Simulation summary

When Al(C2H5)2(CH3O) adsorbed on Al-terminated D023-ZrAl3(110) is calculated with detailed balance with unit sticking on r2SCAN+rVV10//rev-vdW-DF2 (remark: the same calculation in rev-vdW-DF2 missed its lab check on binding energies; some starts fell apart, so it may be short-lived), the log10(k_d/s⁻¹) for desorption at 200 °C is -4.7, the log10(k_d/s⁻¹) for desorption at 300 °C is -0.6 and the log10(k_d/s⁻¹) for desorption at 400 °C is 2.2.
We ran detailed balance with unit sticking on RPBE//rev-vdW-DF2 on CH3NCH2 adsorbed on the (100) facet of NiAl with Al as the terminating layer (remark: the same calculation in rev-vdW-DF2 missed its lab check on binding energies) and found that its log10(k_d/s⁻¹) for desorption at 200 °C is -0.9, its log10(k_d/s⁻¹) for desorption at 300 °C is 2.4 and its log10(k_d/s⁻¹) for desorption at 400 °C is 4.7.
We ran detailed balance with unit sticking on rev-vdW-DF2 on CH3NH2 adsorbed on the (10-11) facet of Ni2Al3 with Al as the terminating layer (remark: this method missed its lab check on binding energies) and found that its log10(k_d/s⁻¹) for desorption at 200 °C is 3.5, its log10(k_d/s⁻¹) for desorption at 300 °C is 5.7 and its log10(k_d/s⁻¹) for desorption at 400 °C is 7.2.
When Al(CH3)3 on Pt(111) is calculated with detailed balance with unit sticking on rev-vdW-DF2 (remark: this method missed its lab check on binding energies; a bond is so stretched that an adsorbate may be little more than its pieces), the log10(k_d/s⁻¹) for desorption at 200 °C is -9.2, the log10(k_d/s⁻¹) for desorption at 300 °C is -4.4 and the log10(k_d/s⁻¹) for desorption at 400 °C is -1.0.
When Al(C2H5)2I adsorbed on Al/Cu-terminated θ-CuAl2 (101) slab is calculated with detailed balance with unit sticking on optB88-vdW//rev-vdW-DF2 (remark: the same calculation in rev-vdW-DF2 missed its lab check on binding energies; a bond is so stretched that an adsorbate may be little more than its pieces), the log10(k_d/s⁻¹) for desorption at 200 °C is -1.0, the log10(k_d/s⁻¹) for desorption at 300 °C is 2.0 and the log10(k_d/s⁻¹) for desorption at 400 °C is 4.1.